Relaxed structures from a DFT study of the reaction S (adatom) + Si (top layer) → S (top layer) + Si (adatom) (incorporation of an adatom) on clean Si(001)-2×1, strained by +3.0% in its plane

They can include metastable forms and reference structures, such as a clean host or a free molecule. Learned potentials proposed many of the starting structures, and made any amorphous part.

A slab (H32SSi112), relaxed in r2SCAN+rVV10 with the first 64 atoms held:
145
Lattice="15.836 0 0 0 15.836 0 0 0 22.5" pbc="T T F"
H 1.98 0.826 6
H 5.939 0.826 6
H 9.898 0.826 6
H 13.857 0.826 6
H 1.98 3.134 6
H 5.939 3.134 6
H 9.898 3.134 6
H 13.857 3.134 6
H 1.98 4.785 6
H 5.939 4.785 6
H 9.898 4.785 6
H 13.857 4.785 6
H 1.98 7.093 6
H 5.939 7.093 6
H 9.898 7.093 6
H 13.857 7.093 6
H 1.98 8.743 6
H 5.939 8.743 6
H 9.898 8.743 6
H 13.857 8.743 6
H 1.98 11.052 6
H 5.939 11.052 6
H 9.898 11.052 6
H 13.857 11.052 6
H 1.98 12.703 6
H 5.939 12.703 6
H 9.898 12.703 6
H 13.857 12.703 6
H 1.98 15.011 6
H 5.939 15.011 6
H 9.898 15.011 6
H 13.857 15.011 6
Si 1.98 1.98 6.943
Si 5.939 1.98 6.943
Si 9.898 1.98 6.943
Si 13.857 1.98 6.943
Si 1.98 5.939 6.943
Si 5.939 5.939 6.943
Si 9.898 5.939 6.943
Si 13.857 5.939 6.943
Si 1.98 9.898 6.943
Si 5.939 9.898 6.943
Si 9.898 9.898 6.943
Si 13.857 9.898 6.943
Si 1.98 13.857 6.943
Si 5.939 13.857 6.943
Si 9.898 13.857 6.943
Si 13.857 13.857 6.943
Si 0 1.98 8.273
Si 3.959 1.98 8.273
Si 7.918 1.98 8.273
Si 11.877 1.98 8.273
Si 0 5.939 8.273
Si 3.959 5.939 8.273
Si 7.918 5.939 8.273
Si 11.877 5.939 8.273
Si 0 9.898 8.273
Si 3.959 9.898 8.273
Si 7.918 9.898 8.273
Si 11.877 9.898 8.273
Si 0 13.857 8.273
Si 3.959 13.857 8.273
Si 7.918 13.857 8.273
Si 11.877 13.857 8.273
Si 11.932 -0.001 9.6
Si 3.975 3.959 9.604
Si 7.875 3.959 9.608
Si 11.891 3.959 9.605
Si 15.776 3.959 9.597
Si 4.015 7.921 9.592
Si 7.904 7.921 9.601
Si 11.931 7.919 9.6
Si 15.822 7.92 9.599
Si 3.972 11.877 9.604
Si 7.856 11.877 9.597
Si 11.89 11.877 9.602
Si 15.776 11.877 9.595
Si 4.015 15.833 9.592
Si 7.904 15.833 9.601
Si 15.822 15.834 9.599
Si 1.947 3.959 10.821
Si 2.012 7.92 10.819
Si 9.924 7.922 10.831
Si 1.944 11.877 10.822
Si 9.862 11.877 10.821
Si 2.012 15.834 10.819
Si 9.925 15.833 10.83
Si 9.879 3.959 10.854
Si 5.92 3.958 11.033
Si 13.832 3.959 11.034
Si 5.959 7.928 11.024
Si 13.885 7.923 11.028
Si 5.912 11.877 11.037
Si 13.832 11.877 11.031
Si 5.959 15.825 11.023
Si 13.885 15.832 11.028
Si 1.979 1.978 12.103
Si 9.926 1.966 12.127
Si 1.98 5.94 12.102
Si 9.926 5.952 12.127
Si 1.98 9.898 12.106
Si 9.897 9.904 12.11
Si 1.98 13.856 12.106
Si 9.897 13.851 12.109
Si 5.918 1.965 12.403
Si 13.861 1.97 12.412
Si 13.862 5.948 12.412
Si 5.918 5.953 12.403
Si 5.939 9.898 12.426
Si 13.862 9.901 12.417
Si 5.94 13.855 12.426
Si 13.862 13.853 12.417
Si 3.823 1.877 13.624
Si 11.768 1.876 13.626
Si 8.021 1.96 13.6
Si 0.128 2.076 13.615
Si 0.129 5.843 13.615
Si 3.823 6.041 13.623
Si 8.021 5.957 13.599
Si 11.769 6.041 13.624
Si 3.83 9.8 13.626
Si 11.758 9.816 13.622
Si 0.13 9.999 13.625
Si 8.046 10.02 13.636
Si 8.047 13.735 13.636
Si 0.13 13.754 13.624
Si 11.757 13.939 13.622
Si 3.83 13.953 13.624
Si 2.941 3.959 14.328
Si 1.008 7.92 14.333
Si 8.968 7.977 14.336
Si 2.945 11.876 14.333
Si 10.862 11.878 14.338
Si 1.006 15.834 14.332
Si 8.97 15.777 14.337
Si 8.84 3.959 14.572
Si 11.148 3.958 14.587
Si 0.716 3.959 14.976
Si 3.233 7.921 14.983
Si 11.184 7.93 14.968
Si 0.721 11.877 14.991
Si 8.632 11.877 15.025
Si 3.231 15.833 14.98
Si 11.187 15.824 14.973
S 9.951 3.96 16.419

A slab (H32SSi112), relaxed in r2SCAN+rVV10 with the first 64 atoms held:
145
Lattice="15.836 0 0 0 15.836 0 0 0 22.5" pbc="T T F"
H 1.98 0.826 6
H 5.939 0.826 6
H 9.898 0.826 6
H 13.857 0.826 6
H 1.98 3.134 6
H 5.939 3.134 6
H 9.898 3.134 6
H 13.857 3.134 6
H 1.98 4.785 6
H 5.939 4.785 6
H 9.898 4.785 6
H 13.857 4.785 6
H 1.98 7.093 6
H 5.939 7.093 6
H 9.898 7.093 6
H 13.857 7.093 6
H 1.98 8.743 6
H 5.939 8.743 6
H 9.898 8.743 6
H 13.857 8.743 6
H 1.98 11.052 6
H 5.939 11.052 6
H 9.898 11.052 6
H 13.857 11.052 6
H 1.98 12.703 6
H 5.939 12.703 6
H 9.898 12.703 6
H 13.857 12.703 6
H 1.98 15.011 6
H 5.939 15.011 6
H 9.898 15.011 6
H 13.857 15.011 6
Si 1.98 1.98 6.943
Si 5.939 1.98 6.943
Si 9.898 1.98 6.943
Si 13.857 1.98 6.943
Si 1.98 5.939 6.943
Si 5.939 5.939 6.943
Si 9.898 5.939 6.943
Si 13.857 5.939 6.943
Si 1.98 9.898 6.943
Si 5.939 9.898 6.943
Si 9.898 9.898 6.943
Si 13.857 9.898 6.943
Si 1.98 13.857 6.943
Si 5.939 13.857 6.943
Si 9.898 13.857 6.943
Si 13.857 13.857 6.943
Si 0 1.98 8.273
Si 3.959 1.98 8.273
Si 7.918 1.98 8.273
Si 11.877 1.98 8.273
Si 0 5.939 8.273
Si 3.959 5.939 8.273
Si 7.918 5.939 8.273
Si 11.877 5.939 8.273
Si 0 9.898 8.273
Si 3.959 9.898 8.273
Si 7.918 9.898 8.273
Si 11.877 9.898 8.273
Si 0 13.857 8.273
Si 3.959 13.857 8.273
Si 7.918 13.857 8.273
Si 11.877 13.857 8.273
Si 4.022 0.001 9.592
Si 7.911 0.004 9.6
Si 11.942 0.004 9.596
Si 15.833 0.004 9.594
Si 3.966 3.955 9.599
Si 7.849 3.958 9.594
Si 11.886 3.96 9.606
Si 15.776 3.958 9.59
Si 3.998 7.906 9.581
Si 7.906 7.914 9.609
Si 11.898 7.928 9.631
Si 15.808 7.917 9.602
Si 3.978 11.877 9.601
Si 7.886 11.875 9.608
Si 11.903 11.877 9.602
Si 15.783 11.875 9.594
Si 2.021 0 10.818
Si 9.937 0.047 10.825
Si 1.942 3.954 10.819
Si 9.85 3.973 10.819
Si 2.001 7.911 10.817
Si 1.953 11.874 10.821
Si 9.89 7.964 10.914
Si 9.897 11.917 10.85
Si 13.902 0.012 11.019
Si 5.902 3.936 11.028
Si 13.837 3.959 11.022
Si 5.941 7.87 10.989
Si 13.87 7.918 11.04
Si 5.926 11.861 11.023
Si 13.845 11.874 11.03
Si 5.969 15.833 11.023
Si 1.986 1.976 12.106
Si 9.902 2.012 12.117
Si 1.977 5.933 12.101
Si 9.899 5.939 12.13
Si 1.977 9.891 12.1
Si 1.998 13.856 12.101
Si 9.96 13.907 12.096
Si 9.925 10.015 12.217
Si 5.878 9.837 12.343
Si 5.944 1.962 12.424
Si 13.873 1.989 12.406
Si 5.93 5.905 12.41
Si 13.863 5.925 12.411
Si 13.859 9.896 12.427
Si 5.934 13.85 12.4
Si 13.895 13.869 12.385
Si 7.952 9.646 13.522
Si 8.066 13.913 13.549
Si 3.837 1.869 13.627
Si 11.777 1.909 13.614
Si 0.135 2.074 13.622
Si 8.046 2.082 13.64
Si 0.129 5.83 13.622
Si 3.827 6.02 13.615
Si 11.773 6.006 13.63
Si 3.823 9.771 13.615
Si 0.132 9.988 13.618
Si 0.146 13.758 13.61
Si 11.814 13.942 13.578
Si 3.841 13.951 13.624
Si 8.005 5.67 13.659
Si 11.777 9.814 13.674
Si 9.033 7.646 14.15
Si 9.029 0.079 14.271
Si 2.951 3.944 14.333
Si 10.87 3.951 14.33
Si 1.012 7.907 14.327
Si 2.972 11.863 14.321
Si 1.021 15.834 14.329
Si 11.296 11.926 14.648
Si 9.052 12.075 14.602
Si 11.24 0.005 14.954
Si 0.727 3.951 14.983
Si 3.237 7.898 14.981
Si 11.194 7.877 15.013
Si 0.747 11.872 14.959
Si 3.246 15.829 14.991
Si 8.634 3.884 15.083
S 7.846 10.583 15.497

A slab (H32SSi112), relaxed in r2SCAN+rVV10 with the first 64 atoms held:
145
Lattice="15.836 0 0 0 15.836 0 0 0 22.5" pbc="T T F"
H 1.98 0.826 6
H 5.939 0.826 6
H 9.898 0.826 6
H 13.857 0.826 6
H 1.98 3.134 6
H 5.939 3.134 6
H 9.898 3.134 6
H 13.857 3.134 6
H 1.98 4.785 6
H 5.939 4.785 6
H 9.898 4.785 6
H 13.857 4.785 6
H 1.98 7.093 6
H 5.939 7.093 6
H 9.898 7.093 6
H 13.857 7.093 6
H 1.98 8.743 6
H 5.939 8.743 6
H 9.898 8.743 6
H 13.857 8.743 6
H 1.98 11.052 6
H 5.939 11.052 6
H 9.898 11.052 6
H 13.857 11.052 6
H 1.98 12.703 6
H 5.939 12.703 6
H 9.898 12.703 6
H 13.857 12.703 6
H 1.98 15.011 6
H 5.939 15.011 6
H 9.898 15.011 6
H 13.857 15.011 6
Si 1.98 1.98 6.943
Si 5.939 1.98 6.943
Si 9.898 1.98 6.943
Si 13.857 1.98 6.943
Si 1.98 5.939 6.943
Si 5.939 5.939 6.943
Si 9.898 5.939 6.943
Si 13.857 5.939 6.943
Si 1.98 9.898 6.943
Si 5.939 9.898 6.943
Si 9.898 9.898 6.943
Si 13.857 9.898 6.943
Si 1.98 13.857 6.943
Si 5.939 13.857 6.943
Si 9.898 13.857 6.943
Si 13.857 13.857 6.943
Si 0 1.98 8.273
Si 3.959 1.98 8.273
Si 7.918 1.98 8.273
Si 11.877 1.98 8.273
Si 0 5.939 8.273
Si 3.959 5.939 8.273
Si 7.918 5.939 8.273
Si 11.877 5.939 8.273
Si 0 9.898 8.273
Si 3.959 9.898 8.273
Si 7.918 9.898 8.273
Si 11.877 9.898 8.273
Si 0 13.857 8.273
Si 3.959 13.857 8.273
Si 7.918 13.857 8.273
Si 11.877 13.857 8.273
Si 3.98 0 9.603
Si 4.025 3.96 9.598
Si 7.935 3.972 9.63
Si 11.928 3.966 9.617
Si 15.813 3.965 9.617
Si 3.965 7.915 9.596
Si 7.837 7.904 9.581
Si 11.887 7.918 9.599
Si 15.79 7.906 9.576
Si 4.006 11.88 9.588
Si 7.87 11.895 9.575
Si 11.933 11.881 9.585
Si 15.829 11.886 9.587
Si 7.896 15.82 9.63
Si 11.893 15.823 9.619
Si 15.776 15.833 9.602
Si 1.951 0.003 10.821
Si 2.017 3.959 10.821
Si 1.944 7.912 10.819
Si 9.837 7.874 10.794
Si 2.007 11.878 10.821
Si 9.894 11.899 10.756
Si 9.954 4.012 10.903
Si 9.904 15.785 10.911
Si 5.923 0.003 11.037
Si 5.974 3.97 11.037
Si 5.894 7.908 11.021
Si 13.858 7.885 10.989
Si 5.942 11.878 11.015
Si 13.895 11.896 11.002
Si 13.868 3.983 11.066
Si 13.83 15.828 11.052
Si 9.781 9.908 11.916
Si 1.986 1.981 12.107
Si 9.929 1.984 12.143
Si 1.985 5.937 12.11
Si 1.964 9.894 12.099
Si 1.981 13.858 12.101
Si 9.937 5.999 12.236
Si 9.948 13.751 12.214
Si 13.916 9.88 12.289
Si 5.941 1.986 12.419
Si 13.87 1.983 12.427
Si 5.949 5.947 12.43
Si 5.893 9.898 12.379
Si 5.909 13.85 12.411
Si 13.872 13.839 12.448
Si 13.837 5.975 12.475
Si 11.724 9.857 13.162
Si 7.986 9.781 13.548
Si 0.139 1.885 13.627
Si 8.054 1.94 13.612
Si 3.837 2.082 13.627
Si 11.779 2.067 13.641
Si 3.839 5.841 13.625
Si 0.133 6.044 13.623
Si 0.114 9.794 13.616
Si 3.813 9.992 13.607
Si 3.818 13.756 13.627
Si 0.143 13.959 13.627
Si 8.03 6.121 13.671
Si 7.994 13.895 13.655
Si 11.773 6.106 13.808
Si 11.832 13.666 13.786
Si 2.953 0.006 14.336
Si 1.012 3.966 14.337
Si 8.88 4.041 14.346
Si 2.948 7.914 14.328
Si 8.775 11.808 14.339
Si 1.002 11.873 14.323
Si 10.948 15.787 14.379
Si 10.948 8.303 14.731
Si 11.118 11.484 14.695
Si 11.105 4.031 14.793
Si 8.715 15.829 14.813
Si 0.729 0.005 14.989
Si 3.239 3.963 14.984
Si 0.726 7.921 14.977
Si 3.224 11.867 14.973
Si 8.561 8.013 15.055
S 11.381 9.969 16.293

A slab (H32SSi112), relaxed in r2SCAN+rVV10 with the first 64 atoms held:
145
Lattice="15.836 0 0 0 15.836 0 0 0 22.5" pbc="T T F"
H 1.98 0.826 6
H 5.939 0.826 6
H 9.898 0.826 6
H 13.857 0.826 6
H 1.98 3.134 6
H 5.939 3.134 6
H 9.898 3.134 6
H 13.857 3.134 6
H 1.98 4.785 6
H 5.939 4.785 6
H 9.898 4.785 6
H 13.857 4.785 6
H 1.98 7.093 6
H 5.939 7.093 6
H 9.898 7.093 6
H 13.857 7.093 6
H 1.98 8.743 6
H 5.939 8.743 6
H 9.898 8.743 6
H 13.857 8.743 6
H 1.98 11.052 6
H 5.939 11.052 6
H 9.898 11.052 6
H 13.857 11.052 6
H 1.98 12.703 6
H 5.939 12.703 6
H 9.898 12.703 6
H 13.857 12.703 6
H 1.98 15.011 6
H 5.939 15.011 6
H 9.898 15.011 6
H 13.857 15.011 6
Si 1.98 1.98 6.943
Si 5.939 1.98 6.943
Si 9.898 1.98 6.943
Si 13.857 1.98 6.943
Si 1.98 5.939 6.943
Si 5.939 5.939 6.943
Si 9.898 5.939 6.943
Si 13.857 5.939 6.943
Si 1.98 9.898 6.943
Si 5.939 9.898 6.943
Si 9.898 9.898 6.943
Si 13.857 9.898 6.943
Si 1.98 13.857 6.943
Si 5.939 13.857 6.943
Si 9.898 13.857 6.943
Si 13.857 13.857 6.943
Si 0 1.98 8.273
Si 3.959 1.98 8.273
Si 7.918 1.98 8.273
Si 11.877 1.98 8.273
Si 0 5.939 8.273
Si 3.959 5.939 8.273
Si 7.918 5.939 8.273
Si 11.877 5.939 8.273
Si 0 9.898 8.273
Si 3.959 9.898 8.273
Si 7.918 9.898 8.273
Si 11.877 9.898 8.273
Si 0 13.857 8.273
Si 3.959 13.857 8.273
Si 7.918 13.857 8.273
Si 11.877 13.857 8.273
Si 3.989 -0.001 9.608
Si 4.019 3.96 9.595
Si 7.928 3.972 9.628
Si 11.919 3.967 9.623
Si 15.81 3.963 9.617
Si 3.971 7.914 9.598
Si 7.846 7.9 9.581
Si 11.899 7.914 9.586
Si 15.795 7.908 9.574
Si 3.999 11.88 9.585
Si 7.864 11.894 9.572
Si 11.918 11.882 9.594
Si 15.824 11.887 9.588
Si 7.909 15.823 9.636
Si 11.9 15.829 9.614
Si 15.78 15.831 9.603
Si 1.956 0.001 10.821
Si 2.013 3.958 10.821
Si 1.948 7.915 10.819
Si 9.86 7.878 10.774
Si 2.003 11.879 10.82
Si 9.873 11.918 10.774
Si 9.938 4.001 10.912
Si 9.925 15.795 10.912
Si 5.965 3.963 11.03
Si 5.905 7.911 11.025
Si 13.861 7.893 10.983
Si 5.933 11.884 11.006
Si 13.889 11.903 11.002
Si 5.936 15.833 11.048
Si 13.834 15.822 11.049
Si 13.863 3.973 11.068
Si 9.768 9.898 11.897
Si 1.987 1.979 12.107
Si 1.984 5.937 12.106
Si 1.959 9.897 12.1
Si 1.981 13.857 12.106
Si 9.93 1.98 12.157
Si 9.942 6.013 12.222
Si 9.941 13.783 12.222
Si 13.908 9.889 12.286
Si 5.941 1.989 12.423
Si 13.874 1.97 12.43
Si 5.928 5.938 12.422
Si 5.886 9.907 12.374
Si 5.926 13.838 12.42
Si 13.856 5.976 12.458
Si 13.854 13.839 12.458
Si 11.707 9.895 13.147
Si 7.995 9.901 13.506
Si 0.142 1.879 13.627
Si 8.051 1.982 13.624
Si 3.835 2.08 13.627
Si 3.828 5.839 13.629
Si 0.138 6.046 13.625
Si 8.022 5.988 13.648
Si 0.107 9.797 13.616
Si 3.809 9.998 13.608
Si 3.825 13.748 13.626
Si 8.02 13.802 13.646
Si 0.135 13.957 13.624
Si 11.788 1.977 13.654
Si 11.8 6.121 13.784
Si 11.8 13.681 13.784
Si 1.009 3.963 14.336
Si 2.944 7.919 14.328
Si 0.997 11.873 14.326
Si 2.959 15.834 14.335
Si 8.769 3.99 14.644
Si 11.064 4.021 14.624
Si 8.754 15.805 14.644
Si 11.049 15.775 14.622
Si 8.68 7.995 14.703
Si 11.058 8.308 14.718
Si 11.065 11.488 14.716
Si 8.688 11.801 14.705
Si 3.232 3.959 14.984
Si 0.72 7.925 14.981
Si 3.22 11.867 14.979
Si 0.736 15.834 14.984
S 11.451 9.897 16.281

A slab (H32SSi112), relaxed in r2SCAN+rVV10 with the first 64 atoms held:
145
Lattice="15.836 0 0 0 15.836 0 0 0 22.5" pbc="T T F"
H 1.98 0.826 6
H 5.939 0.826 6
H 9.898 0.826 6
H 13.857 0.826 6
H 1.98 3.134 6
H 5.939 3.134 6
H 9.898 3.134 6
H 13.857 3.134 6
H 1.98 4.785 6
H 5.939 4.785 6
H 9.898 4.785 6
H 13.857 4.785 6
H 1.98 7.093 6
H 5.939 7.093 6
H 9.898 7.093 6
H 13.857 7.093 6
H 1.98 8.743 6
H 5.939 8.743 6
H 9.898 8.743 6
H 13.857 8.743 6
H 1.98 11.052 6
H 5.939 11.052 6
H 9.898 11.052 6
H 13.857 11.052 6
H 1.98 12.703 6
H 5.939 12.703 6
H 9.898 12.703 6
H 13.857 12.703 6
H 1.98 15.011 6
H 5.939 15.011 6
H 9.898 15.011 6
H 13.857 15.011 6
Si 1.98 1.98 6.943
Si 5.939 1.98 6.943
Si 9.898 1.98 6.943
Si 13.857 1.98 6.943
Si 1.98 5.939 6.943
Si 5.939 5.939 6.943
Si 9.898 5.939 6.943
Si 13.857 5.939 6.943
Si 1.98 9.898 6.943
Si 5.939 9.898 6.943
Si 9.898 9.898 6.943
Si 13.857 9.898 6.943
Si 1.98 13.857 6.943
Si 5.939 13.857 6.943
Si 9.898 13.857 6.943
Si 13.857 13.857 6.943
Si 0 1.98 8.273
Si 3.959 1.98 8.273
Si 7.918 1.98 8.273
Si 11.877 1.98 8.273
Si 0 5.939 8.273
Si 3.959 5.939 8.273
Si 7.918 5.939 8.273
Si 11.877 5.939 8.273
Si 0 9.898 8.273
Si 3.959 9.898 8.273
Si 7.918 9.898 8.273
Si 11.877 9.898 8.273
Si 0 13.857 8.273
Si 3.959 13.857 8.273
Si 7.918 13.857 8.273
Si 11.877 13.857 8.273
Si 3.98 0.001 9.608
Si 7.897 0.009 9.627
Si 11.889 0.005 9.613
Si 15.77 0.004 9.605
Si 15.828 3.949 9.589
Si 4.009 3.962 9.589
Si 7.886 3.959 9.589
Si 11.912 3.956 9.603
Si 3.974 7.918 9.595
Si 7.868 7.917 9.589
Si 11.911 7.918 9.575
Si 15.805 7.929 9.57
Si 4.01 11.872 9.597
Si 7.91 11.87 9.611
Si 11.913 11.874 9.617
Si 15.799 11.872 9.619
Si 1.946 0 10.822
Si 2.009 3.956 10.82
Si 9.887 3.951 10.826
Si 1.954 7.918 10.821
Si 9.893 7.897 10.786
Si 2.002 11.874 10.823
Si 9.905 0.045 10.897
Si 9.915 11.864 10.876
Si 5.928 0.011 11.042
Si 13.889 3.934 10.996
Si 5.947 3.962 11.016
Si 5.913 7.906 11.016
Si 13.868 7.939 10.968
Si 5.964 11.867 11.029
Si 13.821 0.018 11.054
Si 13.848 11.868 11.077
Si 9.869 5.936 12.05
Si 1.97 1.979 12.109
Si 1.979 5.937 12.103
Si 9.932 9.841 12.089
Si 1.973 9.895 12.106
Si 1.972 13.856 12.106
Si 9.898 2.03 12.195
Si 9.908 13.868 12.158
Si 13.933 5.951 12.265
Si 5.927 2.003 12.421
Si 5.924 5.943 12.406
Si 13.84 9.846 12.448
Si 5.912 9.868 12.409
Si 5.917 13.847 12.407
Si 13.845 13.873 12.445
Si 13.826 2.007 12.459
Si 11.837 5.962 13.368
Si 8.068 5.833 13.529
Si 8.068 9.791 13.531
Si 0.116 1.886 13.622
Si 3.822 2.092 13.622
Si 3.827 5.836 13.622
Si 0.116 6.039 13.604
Si 0.124 9.781 13.632
Si 3.817 9.988 13.632
Si 3.819 13.757 13.622
Si 8.008 13.867 13.614
Si 0.125 13.958 13.627
Si 11.729 2.107 13.734
Si 7.997 2.194 13.652
Si 11.705 9.8 13.68
Si 11.746 13.898 13.673
Si 2.952 0.009 14.327
Si 0.993 3.964 14.323
Si 2.934 7.907 14.33
Si 0.996 11.87 14.331
Si 8.859 0.116 14.351
Si 8.897 11.824 14.392
Si 10.957 7.741 14.743
S 8.596 7.863 14.666
Si 11.118 11.847 14.722
Si 11.085 0.064 14.769
Si 10.866 4.165 14.752
Si 0.728 0.005 14.976
Si 3.218 3.966 14.985
Si 0.709 7.901 14.991
Si 3.222 11.876 14.979
Si 8.501 4.073 15.055
Si 12.055 5.945 15.766

A slab (H32SSi112), relaxed in r2SCAN+rVV10 with the first 64 atoms held:
145
Lattice="15.836 0 0 0 15.836 0 0 0 22.5" pbc="T T F"
H 1.98 0.826 6
H 5.939 0.826 6
H 9.898 0.826 6
H 13.857 0.826 6
H 1.98 3.134 6
H 5.939 3.134 6
H 9.898 3.134 6
H 13.857 3.134 6
H 1.98 4.785 6
H 5.939 4.785 6
H 9.898 4.785 6
H 13.857 4.785 6
H 1.98 7.093 6
H 5.939 7.093 6
H 9.898 7.093 6
H 13.857 7.093 6
H 1.98 8.743 6
H 5.939 8.743 6
H 9.898 8.743 6
H 13.857 8.743 6
H 1.98 11.052 6
H 5.939 11.052 6
H 9.898 11.052 6
H 13.857 11.052 6
H 1.98 12.703 6
H 5.939 12.703 6
H 9.898 12.703 6
H 13.857 12.703 6
H 1.98 15.011 6
H 5.939 15.011 6
H 9.898 15.011 6
H 13.857 15.011 6
Si 1.98 1.98 6.943
Si 5.939 1.98 6.943
Si 9.898 1.98 6.943
Si 13.857 1.98 6.943
Si 1.98 5.939 6.943
Si 5.939 5.939 6.943
Si 9.898 5.939 6.943
Si 13.857 5.939 6.943
Si 1.98 9.898 6.943
Si 5.939 9.898 6.943
Si 9.898 9.898 6.943
Si 13.857 9.898 6.943
Si 1.98 13.857 6.943
Si 5.939 13.857 6.943
Si 9.898 13.857 6.943
Si 13.857 13.857 6.943
Si 0 1.98 8.273
Si 3.959 1.98 8.273
Si 7.918 1.98 8.273
Si 11.877 1.98 8.273
Si 0 5.939 8.273
Si 3.959 5.939 8.273
Si 7.918 5.939 8.273
Si 11.877 5.939 8.273
Si 0 9.898 8.273
Si 3.959 9.898 8.273
Si 7.918 9.898 8.273
Si 11.877 9.898 8.273
Si 0 13.857 8.273
Si 3.959 13.857 8.273
Si 7.918 13.857 8.273
Si 11.877 13.857 8.273
Si 3.983 -0.001 9.61
Si 7.894 0.007 9.629
Si 11.888 0.005 9.613
Si 15.772 0.005 9.604
Si 15.828 3.949 9.59
Si 4.009 3.962 9.588
Si 7.89 3.959 9.592
Si 11.913 3.957 9.602
Si 3.98 7.92 9.597
Si 7.874 7.92 9.595
Si 11.917 7.918 9.573
Si 15.81 7.928 9.569
Si 4.006 11.873 9.594
Si 7.897 11.87 9.607
Si 11.91 11.874 9.615
Si 15.801 11.871 9.618
Si 1.947 0 10.821
Si 2.01 3.956 10.82
Si 9.893 3.953 10.831
Si 1.958 7.917 10.82
Si 9.906 7.901 10.79
Si 2.001 11.874 10.825
Si 9.904 0.041 10.898
Si 9.903 11.869 10.864
Si 13.82 0.021 11.048
Si 13.887 3.935 10.998
Si 5.946 3.961 11.014
Si 5.919 7.915 11.024
Si 13.873 7.933 10.963
Si 5.95 11.87 11.028
Si 5.928 0.002 11.05
Si 13.844 11.864 11.069
Si 1.968 1.978 12.108
Si 1.979 5.937 12.102
Si 9.871 5.94 12.059
Si 1.974 9.894 12.106
Si 9.919 9.85 12.086
Si 1.969 13.856 12.106
Si 9.873 13.866 12.149
Si 9.882 2.028 12.2
Si 13.93 5.951 12.271
Si 5.923 2.002 12.414
Si 5.923 5.944 12.401
Si 13.845 9.841 12.438
Si 5.924 9.882 12.416
Si 5.925 13.836 12.422
Si 13.848 13.871 12.428
Si 13.822 2.005 12.461
Si 11.835 5.962 13.38
Si 8.06 5.835 13.53
Si 8.083 9.909 13.541
Si 0.113 1.886 13.622
Si 3.82 2.09 13.618
Si 7.989 2.164 13.642
Si 3.828 5.837 13.621
Si 0.117 6.038 13.604
Si 0.124 9.779 13.63
Si 3.821 9.989 13.63
Si 3.818 13.755 13.62
Si 8.016 13.771 13.64
Si 11.746 13.907 13.638
Si 0.121 13.958 13.626
Si 11.721 2.128 13.739
Si 11.716 9.748 13.675
Si 2.951 0.007 14.326
Si 0.993 3.964 14.323
Si 2.939 7.909 14.329
Si 10.826 11.834 14.34
Si 0.988 11.869 14.328
Si 8.717 0.054 14.447
S 8.57 7.901 14.64
Si 10.977 0.065 14.654
Si 10.893 7.73 14.744
Si 10.83 4.175 14.756
Si 8.609 11.804 14.893
Si 0.727 0.005 14.972
Si 3.218 3.965 14.981
Si 0.713 7.9 14.988
Si 3.212 11.875 14.972
Si 8.469 4.058 15.053
Si 12.019 5.957 15.777
